DFT results

Within r2SCAN+rVV10, ordered In0.75Ga0.25Sb (space group I-42m) is found to have an In-projected mean phonon frequency of 115 cm-1, a Ga-projected mean phonon frequency of 157 cm-1 and a Sb-projected mean phonon frequency of 124 cm-1. Ga2S3 (gallium sesquisulfide) (space group I4_1md) was studied in r2SCAN and r2SCAN+rVV10, where its ordinary refractive index equals 2.180 and its index of refraction for c-polarized light equals 2.135. Ca3RuO6 (space group P21/c) was studied in r2SCAN, where its Ca-projected mean phonon frequency equals 210 cm-1, its Ru-projected mean phonon frequency equals 265 cm-1 and its O-projected mean phonon frequency equals 388 cm-1. Ba7Ir(BO3)6 (space group R-3) was studied in r2SCAN, where its specific heat cv at 298 K equals 0.368 J g⁻¹ K⁻¹. Within r2SCAN + spin-orbit coupling, p-type carriers in ordered Mg0.5Cd0.5SiAs2 (space group I-4) is found to have a thermoelectric power (TEP) at room temperature with doping of 1e+18 per cubic centimetre of 409 μV K⁻¹, a thermoelectric power (TEP) at room temperature with doping of 1e+19 per cubic centimetre of 236 μV K⁻¹, a thermoelectric power (TEP) at room temperature with doping of 1e+20 per cubic centimetre of 136 μV K⁻¹ and a thermoelectric power (TEP) at room temperature with doping of 1e+21 per cubic centimetre of 73 μV K⁻¹. KNiIO6 (potassium nickel(IV) periodate) (space group P312) was studied in r2SCAN, where its frequency of the most intense IR-active phonon equals 517 cm-1, its band strength A of the most intense IR absorption equals 2349 km/mol, its total IR intensity equals 3820 km/mol and its highest polar LO phonon frequency equals 721 cm-1. Ca2TiNbO6 (calcium titanium niobium oxide) (space group P2_1/m) was studied in r2SCAN+U, where its mean on-site interatomic force constant (IFC) for Ca equals 116 N/m, its mean on-site interatomic force constant (IFC) for Ti equals 267 N/m, its mean on-site interatomic force constant (IFC) for Nb equals 466 N/m and its mean on-site interatomic force constant (IFC) for O equals 181 N/m. SrAl2TeO6 (space group C2/c) (at 600 K) was studied in r2SCAN, where its median mean free path Λ of thermal energy carriers equals 16 nm, its median group velocity of heat-carrying phonons equals 2.9 km s⁻¹ and its κ-weighted median phonon relaxation time equals 5.5 ps.